DFT results

## Sr8Si3GeO16 (P1)
MS0 results
remark: doubtful: it includes the strain energy of another functional's geometry
E$_{mix}$ (ref. Sr$_{2}$SiO$_{4}$ and Sr$_{2}$GeO$_{4}$, both P21/c): 2.534 meV per atom